Computed values

Crystal	System	Method	Remark	Initial-state O 1s binding energy relative to the average for oxygen in the defect-free film [eV]	O 1s BE shift (initial state only, same atom, defective minus pristine) [eV]
low-density a-InGaZnO4 model with ρ = 4.75 g·cm⁻³	O atom (bonded to 1 In and 2 Zn; 1.58 Å from the defect) at interstitial H (charge -1; as a hydroxyl; nearest metals Ga at 2.4 Å, Zn at 2.5 Å, In at 2.5 Å, Zn at 3.0 Å and In at 3.0 Å)	DFT-r2SCAN	not checked against measurements; a learned potential made the glass; it may ionize in a larger cell; metals trap two of the electrons, and in HSE06 such forms are almost never as stable as charge +1; without the cell's charged background, about 0.2 eV higher per unit of positive charge; with the core hole its sign may differ	0.38	0.56